DFT results

## wurtzite AlN in P63mc, Ge on Al's site next to Ge on Al's site, charge +1, spin 1/2, about Cs symmetry, nucleus: Al with 4 N at 1.88 to 1.90 Å, 3.16 Å from the atom with the most spin, mean of 2 alike
r2SCAN on HSE06 geometries results
remark: this charge is never the stable one
quadrupole coupling eQVzz/h of ²⁷Al: -2.14 MHz
net spin on the atom (in its Voronoi cell): 0.008 electrons

## hydroxylated m-HfO2(-111) slab carrying 2.3 terminal OH and 2.3 bridging OH groups per square nanometre, reaction O-H* + BCl3 → O-BCl2* + HCl (first ligand exchange), 1.31 nm² cell
r2SCAN+rVV10 results
remark: this method missed its lab check on barriers; a higher saddle may lie on the way; other bonds change too; the path ends above the lowest product, and the step's own rise may be far lower; the saddle may be that of another motion
overall barrier (largest rise from any state to a later one, desorption included): 1.21 eV

## OCH3-bearing α-cristobalite SiO2(101), 4.9 per nm², recoil ejection of O from the surface, kick along the outward normal to the O atom, which has 2 O-Si bonds to the surface and lies 3.31 Å below the highest atom, 1.63 nm² cell at 0 K
PBEsol on r2SCAN geometries results
remark: not checked against measurements
frozen-atom removal energy (to take neutral O far away with every atom frozen): 9.68 eV

## Ge in Fd-3m, interstitial He at the 90° Shockley partial, Burgers vector 1/6⟨112⟩, line along ⟨110⟩, glide plane (111), core structure: glide set, with the double-period reconstruction, one defect per 16.1 Å of line
r2SCAN results
remark: this method missed its lab check in Si
binding energy to the dislocation (positive if they attract, Fermi level 0.02 eV above the valence band): 0.45 eV
binding energy to the dislocation (positive if they attract, Fermi level 0.24 eV above the valence band): 0.45 eV

## θ-Al2O3, (H(i)–Si(Al)) defect complex, charge +1, spin 1/2, on the Al site with 4 O at a mean 1.77 Å, about C1 symmetry
DD-PBE0 on HSE06 geometries results
remark: this charge is never the stable one
net spin on all the Al atoms: 0.05 electrons
net spin on all the H atoms: 0.48 electrons
net spin on all the O atoms: 0.42 electrons
net spin on all the Si atoms: 0.05 electrons

## gaseous Mo(C2H5)Br4I
ωB97X-D3(BJ) results
dipole moment: 4.03 D

## reaction Ru(acac)2(CO)2* → Ru(acac)2(CO)* + CO* on Al-terminated RuAl(100) precovered with 2.5 CH3 per nm², 1.61 nm² cell, acac: acetylacetonate
rev-vdW-DF2 results
Ru-C distance in the transition state (breaking bond): 2.69 Å
magnitude of the transition state's imaginary frequency (rigid slab): 141 cm-1
net Bader charge on the adsorbate in the transition state: -3.43 e
zero-point correction to the forward barrier: -0.05 eV

## clean Ni(111), ordered monolayer of the carboxylic acid C3H6O2 (R-COOH → RCOO* + ½ H2, R = ethyl), 3.85 molecules per nm², 1 per cell
optB88-vdW on rev-vdW-DF2 geometries results
remark: not checked against measurements
reaction energy per molecule (from the uncoated surface and the gas, negative if favourable): -1.13 eV